First-principles data

Task: estimate the DFT-PBEsol result for full-Heusler Co2MnSn.
Answer: current polarization (j_maj − j_min)/(j_maj + j_min) 75 %